## rutile stannic oxide, In(Sn)-In(Sn), charge +1, spin 3/2, about C1 symmetry, nucleus: Sn with 6 O at 2.00 to 2.13 Å, 2.13 Å from the atom with the most spin
r2SCAN on HSE06 geometries results
remark: a lower, rearranged state exists; a state with opposed spins is lower; the ground state is unsure; the isotropic part lacks core polarization
isotropic ¹¹⁹Sn hyperfine coupling constant A_iso: 53.4 MHz
axial component b of the tin-119 hyperfine tensor (A∥ = A_iso + 2b): 2.04 MHz

## the reaction CH3OH* → CH3* + OH* on Ru(0001) precovered with 5.9 Cl per nm², 1.02 nm² cell
r2SCAN+rVV10//rev-vdW-DF2 results
remark: not checked against measurements
ΔE_rxn (species adsorbed separately): 0.02 eV